{"compound": "gaseous SnH2(NMe2)2", "system": "name: bis(dimethylamido)dihydridotin", "method": "r²SCAN-D4//ωB97X-D3(BJ)", "remark": "not checked against measurements; the ion is at best metastable", "adiabatic electron affinity [eV]": 0.24, "anion vertical detachment energy [eV]": 1.29}
{"compound": "gaseous RhF2Cl", "system": "name: chlorodifluororhodium", "method": "r²SCAN-D4//ωB97X-D3(BJ)", "remark": "not checked against measurements; a ground state's spin is unsure", "adiabatic electron affinity [eV]": 3.26, "anion vertical detachment energy [eV]": 3.51}
{"compound": "gaseous SF2", "system": "name: sulfur difluoride", "method": "r²SCAN-D4//ωB97X-D3(BJ)", "remark": "this method's mean absolute error is over its lab check's limit", "adiabatic electron affinity [eV]": 1.71}
{"compound": "gaseous NiF(acac)", "system": "name: (acetylacetonato)fluoronickel", "method": "r²SCAN-D4//ωB97X-D3(BJ)", "remark": "not checked against measurements", "adiabatic electron affinity [eV]": 1.37, "anion vertical detachment energy [eV]": 1.79}
{"compound": "gaseous Hf(MeCp)2(OMe)", "system": "name: methoxobis(methylcyclopentadienyl)hafnium", "method": "B2GP-PLYP-D3(BJ)//ωB97X-D3(BJ)", "remark": "not checked against measurements; more diffuse functions might bind the anion more", "adiabatic electron affinity [eV]": 0.14, "anion vertical detachment energy [eV]": 0.27}
{"compound": "gaseous BHMeCl", "system": "name: chloro(methyl)borane", "method": "CCSD(T)//ωB97X-D3(BJ)", "remark": "not checked against measurements; the ion is at best metastable", "adiabatic electron affinity [eV]": -0.26, "anion vertical detachment energy [eV]": 0.44}
{"compound": "gaseous CF3CFCN", "method": "ωB97M-V//ωB97X-D3(BJ)", "remark": "not checked against measurements", "adiabatic electron affinity [eV]": 2.67}
{"compound": "gaseous GaMe(hfac)", "system": "name: (hexafluoroacetylacetonato)(methyl)gallium", "method": "PBE0-D3(BJ)//ωB97X-D3(BJ)", "remark": "not checked against measurements; a ground state's spin is unsure", "adiabatic electron affinity [eV]": 1.63, "anion vertical detachment energy [eV]": 2.55}